Na2Li2Ta3NbO12 (R3) / DFT-LDA (remark: doubtful: the cell and its end members may not have kept one structure) / NaLiNb2O6–NaLiTa2O6 mixing energy (R3 endmembers as reference): 0.961 meV per atom
NaLiTaNbO6 (R3) / GGA-PBEsol / NaLiNb2O6–NaLiTa2O6 mixing energy (R3 endmembers as reference): 1.171 meV per atom